Calculated properties

WC predicts that a (10-10) film of Ti (about 11 Å thick, with Al for the outermost Ti) has a DOS near EF (about ±0.2 eV) of 1.128 states/eV per atom.
GGA-PBEsol predicts that ZrTi₂N₃ (I4/mmm) has a DOS near EF (about ±0.2 eV) of 0.373 states/eV per atom.
GGA-PBE predicts that a 2D sheet of CoSBr (Pmmn) (2 layers thick) has a DOS near EF (about ±0.2 eV) of 0.327 states/eV per atom.
GGA-PBE gives FeNi₃B₄ (Amm2) a DOS near EF (about ±0.2 eV) of 0.392 states/eV per atom, a spin polarisation of the electronic states near the Fermi level of -14.48 % and a maximum site-projected spin moment of 0.862 Bohr magnetons.
GGA-PBE gives Pd₄Ni₂Si₃(010) (Amm2) (5.3-Å-thick slab) a DOS near EF (about ±0.2 eV) of 0.362 states/eV per atom.
PW91 gives the (11-20) surface of PtTe (R-3m) (4.0 Å film) a DOS near EF (about ±0.2 eV) of 0.655 states/eV per atom.
DFT-LDA gives Zr₂Ir(101) (I4/mcm) (10.6-Å-thick slab) a DOS near EF (about ±0.2 eV) of 1.143 states/eV per atom.
GGA-PBE gives copper indium ditelluride(010) (C2/m) (8.3-Å-thick slab) a DOS near EF (about ±0.2 eV) of 0.544 states/eV per atom.
GGA-PBEsol gives PbSi₂Ge₃(010) (Imm2) (12.2-Å-thick slab) a DOS near EF (about ±0.2 eV) of 0.202 states/eV per atom.
PBEsol+D3(BJ) gives CuZnSTe (R3m) a DOS near EF (about ±0.2 eV) of 0.406 states/eV per atom and an average electron speed at the Fermi level of 4.676 10⁵ m/s.
r²SCAN predicts that Co₂NiSi₆(100) (Immm) (5.7-Å-thick slab) has a DOS near EF (about ±0.2 eV) of 0.463 states/eV per atom.
rev-vdW-DF2 gives WC-type molybdenum monophosphide(112̄0) (9.7-Å-thick slab) a DOS near EF (about ±0.2 eV) of 0.910 states/eV per atom.
GGA-PBE gives Ga₂PSb (R3m) a DOS near EF (about ±0.2 eV) of 0.029 states/eV per atom.
GGA-PBEsol predicts that Li₂RhGa (F4̄3m) has a DOS near EF (about ±0.2 eV) of 0.330 states/eV per atom and an average electron speed at the Fermi level of 7.793 10⁵ m/s.
GGA-PBE predicts that the (010) surface of NbPt2 (Immm) (9.9 Å film) has a DOS near EF (about ±0.2 eV) of 0.895 states/eV per atom.
GGA-PBEsol predicts that GaAlSb₂ (Cm) has a DOS near EF (about ±0.2 eV) of 0.399 states/eV per atom.